DFT results

According to PBEsol ΔSCF on r2SCAN+rVV10 geometries, a C atom (bonded to 2 H, C and Ga; one of 2 alike) of intact adsorbed GaEt3 on clean m-HfO2(001) (coverage = 0.95/nm2) (remark: its lab check passed, but had no case like this; the surface is metastable, as it has a lower form) has an EB(C 1s) (adsorbate-free surface E_vac = 0, calibrated to one experimental line) of 288.98 eV.
At the HSE06 ΔSCF on r2SCAN+rVV10 geometries level, a C atom (in C2H7O3Si; bonded to 3 H and Si; one of 2 alike) of the adsorbed product of the step O-SiHMe2* + O3 → O-SiMe2(OOOH)* (earlier: SiH2Me2 binds at O-H and loses H as H2) on hydroxylated α-cristobalite SiO2(101) (single silanols, 4.9 OH/nm²) (coverage = 0.61/nm2) (remark: its lab check passed, but had no case like this; the product may have lower forms) shows an EB(C 1s) (adsorbate-free surface E_vac = 0, calibrated to one experimental line) of 289.76 eV.